rev-vdW-DF2 gives an antiparallel CdI2-type bilayer of PbCl2 shearing from AbC AcB into AbC BaC stacking (atomic planes listed from the bottom, A/B/C for anions and a/b/c for cations) (remark: not checked against measurements; this method probably binds layers somewhat too strongly) an interlayer binding energy of 10.71 meV/Å², a sliding barrier of 25.95 meV per unit cell and a sliding barrier per area of 1.615 meV/Å².
HSE06-D3//r2SCAN+rVV10 predicts that Ti(OiPr)4 adsorbed on Ge(100)-(2×1), with one Cl on each dimer atom (coverage 0.39 per nm², intact) (remark: not checked against measurements) has an adsorption energy (negative if bound) of -0.80 eV.
r²SCAN predicts that Sb on Ga's site in CuAu-I ordered InGaAs2 [P-4m2] (net spin 0 μB at charge +2 and 1 μB at charge +1) (remark: such barriers missed their lab check, and real ones can be far lower) has a classical capture barrier from the configuration-coordinate curves (electron capture at charge +2) of 0.02 eV, a Marcus capture barrier (electron capture at charge +2) of 0.02 eV, a classical capture barrier from the configuration-coordinate curves (hole capture at charge +1) of 0.01 eV and a Marcus capture barrier (hole capture at charge +1) of 0.01 eV.
RPBE ΔSCF on r2SCAN+rVV10 geometries gives a C atom (bonded to H and 2 C, and to Mo of the surface; C-C 1.43 to 1.45 Å, C-surface Mo 2.58 Å; one of 2 alike) of intact adsorbed benzotriazole on bare Mo(110) (coverage 0.89 per nm²) (remark: not checked against measurements) a core-level C 1s binding-energy shift (relative to C bonded to H and 2 C in gaseous benzotriazole, a mean over 2 such atoms, after adding the adsorbate-free surface's work function) of -1.40 eV.
r2SCAN on HSE06 geometries gives Au_Ga in zinc-blende gallium monoarsenide (charge 0, spin 1, about C3v symmetry, nucleus: As with 3 Ga at 2.42 to 2.43 Å and 1 Au at 2.47 Å, 2.47 Å from the atom with the most spin) (remark: the ground state is unsure; sensitive to the k-mesh; rough, as it's sensitive to the k-mesh) a quadrupole coupling eQVzz/h of ⁷⁵As of -51.6 MHz.
HSE06 on r2SCAN geometries predicts that a Ga atom (bonded to 5 O; 3.65 Å from the defect) at an O vacancy holding one H (charge +1; as H on metal; the missing O was bonded to 3 Ga; nearest metals Ga at 1.9 Å, Ga at 2.0 Å, Ga at 2.1 Å, Ga at 3.0 Å and Ga at 3.5 Å) in amorphous Ga-Zn mixed oxide with a molar Ga-to-Zn ratio of 5:1 (remark: such values missed their lab check; a learned potential made the glass) has a quadrupole coupling C_Q of ⁷¹Ga of 10.2 MHz.
ωB97M-V/SMD//B3LYP-D4 predicts that the silicon nitride wet-etch step in which aqueous H3O⁺ breaks the Si-N bond of the model cluster Si(NH2)2(OH)-NH2 by acid hydrolysis (with 3 extra explicit water molecules and 1 M etchant, via an associative route) (remark: this method missed its lab check; in ωB97M-V/SMD it lies below a neighboring minimum, so is no barrier from that side) has a Gibbs energy of the second transition state relative to the separated reactants (H transfer, 25 °C) of -9.6 kJ/mol and a Gibbs energy of the third transition state relative to the separated reactants (2 H transfers, 25 °C) of -5.5 kJ/mol.
r²SCAN gives a near-interface N dangling bond back-bonded to two Si for Si3N4 on polar Al0.25Ga0.75N faces (4.8 Å into the amorphous Si3N4 from interface 2, the N face, (000-1), of Al0.25Ga0.75N against Si3N4, total charge 0, reaction: N-H + H′2 → N-H′ + HH′) (remark: one path at one site in one model; not checked against measurements) an energy of the initial state relative to the neutral passivated site alone and H2 in the gas of 0.60 eV and an energy of the final state relative to the neutral passivated site alone and H2 in the gas of 0.60 eV.
r²SCAN predicts that the (In_Ga + Ti_Ga) complex in beta-gallium sesquioxide (charge state +1, at the Ga site coordinated by 6 O at 1.94–2.07 Å) (remark: such values missed their lab check) has an initial-state O 1s binding-energy shift from the perfect crystal (one atom 1.3 Å from the defect's centre) of 0.95 eV, an initial-state O 1s binding-energy shift from the perfect crystal (one atom 1.5 Å from the defect's centre) of 0.44 eV, an initial-state O 1s binding-energy shift from the perfect crystal (one atom 2.4 Å from the defect's centre) of 0.83 eV, an initial-state O 1s binding-energy shift from the perfect crystal (one atom 2.5 Å from the defect's centre) of 0.44 eV, an initial-state O 1s binding-energy shift from the perfect crystal (one atom 2.6 Å from the defect's centre, the lower in value of 2 sorts there) of 0.26 eV and an initial-state O 1s binding-energy shift from the perfect crystal (one atom 2.6 Å from the defect's centre, the higher in value of 2 sorts there) of 0.33 eV.
r²SCAN gives a Ga atom (neighbours O at 1.89, 1.89, 1.92 and 2.00 Å; H at 1.81 Å; nearest metal In at 3.11 Å; 1.81 Å from the defect) at an O vacancy holding one H (charge +1; as H on metal; the missing O was bonded to 3 In and 1 Ga; nearest metals Ga at 2.0 Å, In at 2.1 Å, In at 2.2 Å, In at 2.4 Å and In at 3.6 Å) in amorphous In-Ga oxide (In:Ga = 3:1) (remark: such values missed their lab check; a learned potential made the glass) a quadrupole coupling C_Q of ⁷¹Ga of 16.8 MHz and a field-gradient asymmetry η of 0.53.
harmonic transition-state theory on RPBE//rev-vdW-DF2 gives the reaction Ti(C6H6)2* → Ti(C6H6)* + C6H6* on Si-terminated C54-TiSi2(111) precovered with 13.2 H per nm² (1.82 nm² cell) (remark: the surface itself rearranges; the layer rearranges into a lower form than its reference; the layer has a lower arrangement that the search missed; counts from the reactant's rearranged layer; the search may have missed a lower arrangement of the layer; may include a further rebuilding of the surface; DFT didn't follow the whole path; the saddle is mainly another motion than the bond's breaking; may be too fast, as any rise to the separated fragments isn't counted; the reactant is unbound in this method, so this means little) a log10 of the forward rate constant in s⁻¹ (200 °C) of -1.9, a log10 of the forward rate constant in s⁻¹ (300 °C) of 0.5 and a log10 of the forward rate constant in s⁻¹ (400 °C) of 2.1.
DD-RSH-CAM predicts that Sc_Zr in ordered Hf0.5Zr0.5O2 [Cmmm] (remark: this method missed its lab check) has a lowest stable charge of -1 e.
HSE06 on r2SCAN geometries predicts that Cd on In's site at the In core of the 30° Shockley partial in InP (indium monophosphide) [F-43m] (Burgers vector 1/6⟨112⟩, line along ⟨110⟩, glide plane (111), core structure: glide set, with its core atoms paired along the line, one defect per 16.7 Å of line) (remark: the same calculation in r2SCAN missed its lab check in Si; includes the potential of a charged line, which depends on the cell) has a binding energy to the dislocation (positive if they attract, Fermi level 0.83 eV above the valence band) of 0.90 eV and a binding energy to the dislocation (positive if they attract, Fermi level 1.33 eV above the valence band) of 0.03 eV.
CCSD(T)//ωB97X-D3(BJ) predicts that the inelastic electron–SF5Br collision yielding the anion F⁻ and a SF4Br⁺ cation made of loosely bound fragments in the gas phase (remark: not checked against measurements) has a thermochemical threshold energy at 0 K of 9.44 eV.
PBE0-D3(BJ)//ωB97X-D3(BJ) gives the gas-phase dissociation Mo(CO)5(py) → Mo(CO)4(py) + CO (py: pyridine) (remark: not checked against measurements) a bond dissociation energy at 0 K of 1.64 eV.
HSE06 predicts that Os_Ti in tetragonal strontium titanium trioxide [I4/mcm] (μ_tot(q = +1) = 3 μB, μ_tot(q = 0) = 2 μB) (remark: depends on the cell's size; may include a distortion of the host itself; such values missed their lab check) has a relaxation energy (charge +1, from the geometry of charge 0) of 0.85 eV, a Huang Rhys factor (charge +1, from the geometry of charge 0) of 15, an effective phonon energy (charge +1, along the +1/0 configuration coordinate) of 45 meV, a relaxation energy (charge 0, from the geometry of charge +1) of 0.81 eV, a Huang Rhys factor (charge 0, from the geometry of charge +1) of 14 and an effective phonon energy (charge 0, along the +1/0 configuration coordinate) of 47 meV.